DFT results

Task: estimate the a tunnelling model on HSE06 with spin–orbit coupling result for As for Si in plane 2 (site 1, with 1 Ti and 4 Si as neighbours) at a contact of amorphous Ti0.50Si0.50 on Si, sample 11.
Answer: log base 10 of the area-specific contact resistance in Ω cm² -9.20